First-principles data

crystal & symmetry & case & theory & remark & isotropic hyperfine parameter a for ⁴⁷Ti [MHz] & dipolar hyperfine constant T for ⁴⁷Ti (A∥ = a$_{iso}$ + 2T) [MHz] & quadrupole coupling constant eQV_zz/h for titanium-47 [MHz] & ∫(ρ↑ − ρ↓) dV over the atom's Voronoi cell [electrons] \\
\hline
anatase TiO2 & I41/amd & Al on Ti's site next to F on O's site, charge +1, spin 1/2, about C1 symmetry, nucleus: Ti with 6 O at 1.84 to 2.07 Å, 2.07 Å from the atom with the most spin & DD-PBE0 on HSE06 geometries & a lower, rearranged state exists & 3.05 & -0.21 & 18.3 & -0.024 \\